First-principles data

With ωB97X-D3(BJ), we obtain for an intermediate in the gas-phase ligand-exchange reaction Ta(CH₃)₂Br₃ + Al(CH₃)₃ → Ta(CH₃)₃Br₂ + Al(CH₃)₂Br (singlet, with both the reactant and the product bonds) an aluminum–bromine distance for the bond that the reaction forms of 2.38 Å and a Mayer bond order for the aluminum–bromine bond established in the course of the reaction of 0.64.